HSE12s predicts that Au<sub>13</sub>Cu<sub>3</sub> (space group Amm2) (remark: doubtful) has an average DOS within approximately ±0.4 eV of the Fermi level of 0.206 states/eV per atom.

DFT-HSE06 predicts that a neutral Ta vacancy (next to 1 Ti and 7 W) in TiTa<sub>6</sub>W<sub>5</sub> (space group Immm) (24 atoms/cell) has an average DOS within approximately ±0.4 eV of the Fermi level of 0.735 states/eV per atom.

DFT-HSE06 predicts that Fe<sub>3</sub>Pt<sub>4</sub>Cu (space group P4/mmm) has an average DOS within approximately ±0.4 eV of the Fermi level of 0.427 states/eV per atom, a spin polarisation near the Fermi level of -47.72 % and a largest atomic spin magnetic moment of 3.546 Bohr magnetons.

DFT-HSE06 gives Ag<sub>2</sub>HgGeS<sub>2</sub>Te<sub>2</sub> (space group Fmm2) an average DOS within approximately ±0.4 eV of the Fermi level of 0.029 states/eV per atom.

GFN1-xTB (tight binding) predicts that Sb substituting for Nb in NbW2S3Se3 (space group P3m1) (1 in 4) has an average DOS within approximately ±0.4 eV of the Fermi level of 0.308 states/eV per atom.

r²SCAN+rVV10 predicts that a neutral S vacancy (next to 1 Fe and 3 Ni) in FeCoNi<sub>4</sub>S<sub>8</sub> (space group I-4m2) (28 atoms/cell) (remark: doubtful) has an average DOS within approximately ±0.4 eV of the Fermi level of 0.439 states/eV per atom, a spin polarisation near the Fermi level of -46.76 %, a total spin moment m<sub>s</sub> of the cell of 5.58 Bohr magnetons and a largest atomic spin magnetic moment of 3.188 Bohr magnetons.

WC predicts that MgCu<sub>3</sub>Zn<sub>2</sub> (space group P6<sub>3</sub>/mmc) has an average DOS within approximately ±0.4 eV of the Fermi level of 0.241 states/eV per atom.

HISS predicts that Cd at the Ga position in MgPd<sub>2</sub>Ga (space group P4/mmm) (on 1 of 8 sublattice sites) has an average DOS within approximately ±0.4 eV of the Fermi level of 0.285 states/eV per atom.

DFT-r2SCAN gives Li at the Pd position in YPdZnGe<sub>2</sub> (space group I-4m2) (on 1 of 5 sublattice sites) an average DOS within approximately ±0.4 eV of the Fermi level of 0.214 states/eV per atom.

LDA (VWN) predicts that Ag substituting for Ti in TiMoMn4 (space group F-43m) (1 in 4) has an average DOS within approximately ±0.4 eV of the Fermi level of 1.352 states/eV per atom.

DFT-HSE06 gives Sb at the P position in Y<sub>4</sub>PSe<sub>2</sub>S (space group P2/m) (on 1 of 4 sublattice sites) an average DOS within approximately ±0.4 eV of the Fermi level of 0.325 states/eV per atom.

DFT-r2SCAN gives Hf2Zr2S7Te (space group Pm) an average DOS within approximately ±0.4 eV of the Fermi level of 0.132 states/eV per atom.

DFT-r2SCAN gives a neutral La vacancy (next to 2 As and 4 Se) in La<sub>2</sub>AsSe (space group P4/mmm) (32 atoms/cell) an average DOS within approximately ±0.4 eV of the Fermi level of 0.320 states/eV per atom.

DFT-r2SCAN gives Ba2IrAu (space group R3m) an average DOS within approximately ±0.4 eV of the Fermi level of 0.701 states/eV per atom.

HISS gives a neutral Hf-on-Sc antisite in Sc2HfZn6 (space group P6/mmm) (27-atom cell) an average DOS within approximately ±0.4 eV of the Fermi level of 0.470 states/eV per atom.

BEEF-vdW gives neutral N in an interstitial position in TaPt<sub>4</sub> (space group C2/m) (30 atoms/cell) an average DOS within approximately ±0.4 eV of the Fermi level of 0.831 states/eV per atom.

r²SCAN+rVV10 gives a neutral O vacancy in WTlOBr<sub>4</sub> (space group C2/m) (28 atoms/cell) an average DOS within approximately ±0.4 eV of the Fermi level of 0.578 states/eV per atom.

DFT-HSE06 predicts that a neutral Ca vacancy in CaIn<sub>5</sub>O<sub>8</sub> (space group F-43m) (56 atoms/cell) has an average DOS within approximately ±0.4 eV of the Fermi level of 0.032 states/eV per atom.

DFT-r2SCAN gives a neutral Pd vacancy in Pd3Bi2S2 (space group I213) (28-atom cell) an average DOS within approximately ±0.4 eV of the Fermi level of 0.288 states/eV per atom.

DFT-HSE06 predicts that a neutral Au vacancy (site 1 of 2) in Ba<sub>6</sub>IrPtAu<sub>2</sub> (space group R3) (30 atoms/cell) has an average DOS within approximately ±0.4 eV of the Fermi level of 0.559 states/eV per atom.

DFT-r2SCAN predicts that FePd9Ag2 (space group P4/mmm) has an average DOS within approximately ±0.4 eV of the Fermi level of 0.807 states/eV per atom, a spin polarisation near the Fermi level of -26.94 % and a largest atomic spin magnetic moment of 3.607 Bohr magnetons.

rev-vdW-DF2 predicts that a neutral Cu vacancy (site 1 of 4) in AgCu<sub>3</sub>In (space group P-1) (30 atoms/cell) has an average DOS within approximately ±0.4 eV of the Fermi level of 0.310 states/eV per atom.

r²SCAN+D3(BJ) gives a neutral Pt vacancy in RuPtO4 (space group I41md) (24-atom cell) an average DOS within approximately ±0.4 eV of the Fermi level of 0.519 states/eV per atom.

r²SCAN+SOC predicts that a neutral Si vacancy in LuPd<sub>2</sub>Si<sub>2</sub> (space group I4/mmm) (25 atoms/cell) has an average DOS within approximately ±0.4 eV of the Fermi level of 0.465 states/eV per atom.

DFT (LDA) predicts that a neutral Sn vacancy in U<sub>3</sub>Au<sub>3</sub>Sn<sub>4</sub> (space group I-43d) (40 atoms/cell) (remark: not the ground state) has an average DOS within approximately ±0.4 eV of the Fermi level of 2.367 states/eV per atom, a spin polarisation near the Fermi level of 75.43 %, a total spin moment m<sub>s</sub> of the cell of 21.89 Bohr magnetons and a largest atomic spin magnetic moment of 1.804 Bohr magnetons.

BEEF-vdW predicts that Cd at the Au position (next to 9 Au and 3 Cu) in Au<sub>3</sub>Cu<sub>2</sub> (space group R-3m) (on 1 of 21 sublattice sites) has an average DOS within approximately ±0.4 eV of the Fermi level of 0.309 states/eV per atom.

DFT-HSE06 gives V substituting for Ta (site 1 of 2) in MnTa2S4Se2 (space group P3m1) (1 in 8) (remark: not the ground state; doubtful: the cells may differ in a second way, such as a distortion that only some of them made, so their differences needn't come from the stated change) an average DOS within approximately ±0.4 eV of the Fermi level of 0.219 states/eV per atom, a spin polarisation near the Fermi level of 36.84 % and a total spin moment m<sub>s</sub> of the cell of 15.89 Bohr magnetons.

SG4 gives Hg at the In position in Lu<sub>2</sub>Ni<sub>2</sub>In (space group P4/mbm) (on 1 of 6 sublattice sites) an average DOS within approximately ±0.4 eV of the Fermi level of 0.681 states/eV per atom.

DFT-PBEsol gives a neutral H interstitial in La4Ge3 (space group I-43d) (28-atom cell) (remark: doubtful) an average DOS within approximately ±0.4 eV of the Fermi level of 0.654 states/eV per atom.

DFT-PBEsol predicts that Ga substituting for Al in Ti8Al2CN5 (space group P-3m1) (25% Ga) has an average DOS within approximately ±0.4 eV of the Fermi level of 0.346 states/eV per atom.

rVV10 predicts that a neutral Pb vacancy in PbSnS2 (space group P3m1) (36-atom cell) has an average DOS within approximately ±0.4 eV of the Fermi level of 0.292 states/eV per atom.

DFT-r2SCAN gives neutral antisite Cu on the As sublattice in Cu<sub>3</sub>AsSe<sub>4</sub> (space group Pmn2<sub>1</sub>) (32 atoms/cell) an average DOS within approximately ±0.4 eV of the Fermi level of 0.475 states/eV per atom.